First-principles data

crystal, symmetry, case, functional, result
aluminum hafnium zirconium nitride Al4HfZrN4, P2/m, -, rev-vdW-DF2, average DOS within approximately ±0.4 eV of the Fermi level 0.275 states/eV per atom
PdNb2S4Se2, C2/m, -, rVV10, average DOS within approximately ±0.4 eV of the Fermi level 0.187 states/eV per atom
HfTiIr2 intermetallic, Imma, -, vdW-DF, average DOS within approximately ±0.4 eV of the Fermi level 0.767 states/eV per atom
silver copper antimonide AgCuSb, F-43m, -, HISS, average DOS within approximately ±0.4 eV of the Fermi level 0.319 states/eV per atom
sodium europium bismuth sulfide Na3EuBi2S6, C2/m, -, DFT (PBEsol), average DOS within approximately ±0.4 eV of the Fermi level 0.773 states/eV per atom; spin polarization near EF 76.75 %; largest on-site spin moment 6.384 μB
MgLaY, I4mm, +3.38% shear strain between [110] and [001], HSE12, average DOS within approximately ±0.4 eV of the Fermi level 0.909 states/eV per atom; elastic strain energy 3.734 meV/atom; shear stress component 1.136 GPa
WMoPtAl9 intermetallic, P312, -, WC, average DOS within approximately ±0.4 eV of the Fermi level 0.378 states/eV per atom
NbAl2 intermetallic, P6/mmm, -, mBEEF, average DOS within approximately ±0.4 eV of the Fermi level 0.611 states/eV per atom